DFT results

antifluorite sodium selenide in Fm-3m, on the r2SCAN+rVV10 structure by r²SCAN0 -> calculated band gap 4.02 eV
Nd4InSbS9 in P43212 by r²SCANh (remark: 4f levels left out) -> calculated band gap 3.18 eV [experiment: Nd4InSbS9 (tetragonal): band gap = 2.12 eV]